{"compound": "CsSc₂S₃", "space_group": "P3̄m1", "method": "PBEsol", "mass per unit volume [g/cm³]": 4.03, "decomposition energy (negative if stable) [meV atom⁻¹]": 6, "electronic density of states at the Fermi level N(EF) [per eV per atom]": 0.29}
{"compound": "MgPd₂Pb", "space_group": "I4/mmm", "method": "r²SCAN", "mass per unit volume [g/cm³]": 10.38, "decomposition energy (negative if stable) [meV atom⁻¹]": 45, "crystal binding energy relative to isolated atoms [eV per atom]": 3.64, "electronic density of states at the Fermi level N(EF) [per eV per atom]": 0.34}
{"compound": "Ge2MoO6", "space_group": "C2/c", "method": "r2SCAN+U", "mass per unit volume [g/cm³]": 4.70, "decomposition energy (negative if stable) [meV atom⁻¹]": 109}
{"compound": "Ta₁₃O₃₃", "space_group": "C2", "method": "r²SCAN", "mass per unit volume [g/cm³]": 7.53, "decomposition energy (negative if stable) [meV atom⁻¹]": 27, "crystal binding energy relative to isolated atoms [eV per atom]": 7.32}
{"compound": "SbSiAs₄Te₃", "space_group": "P3̄", "method": "r²SCAN", "mass per unit volume [g/cm³]": 4.69, "decomposition energy (negative if stable) [meV atom⁻¹]": 4, "crystal binding energy relative to isolated atoms [eV per atom]": 2.91}
{"compound": "Cu2Ta4O11", "space_group": "C2/c", "method": "r²SCAN", "mass per unit volume [g/cm³]": 8.16, "decomposition energy (negative if stable) [meV atom⁻¹]": 33, "crystal binding energy relative to isolated atoms [eV per atom]": 6.77}
{"compound": "Co₁₅OsAl₁₅B", "space_group": "Cm", "method": "r²SCAN", "mass per unit volume [g/cm³]": 6.86, "decomposition energy (negative if stable) [meV atom⁻¹]": 55, "crystal binding energy relative to isolated atoms [eV per atom]": 4.81, "electronic density of states at the Fermi level N(EF) [per eV per atom]": 0.16}
{"compound": "Mg₂RuF₆", "space_group": "P4₂/mnm", "method": "r²SCAN", "mass per unit volume [g/cm³]": 4.25, "decomposition energy (negative if stable) [meV atom⁻¹]": 136, "crystal binding energy relative to isolated atoms [eV per atom]": 4.64}